Simulation summary

compound  symmetry  functional  volume [Å³ per atom]
Sc₃VO₆  #146  r2SCAN  11.2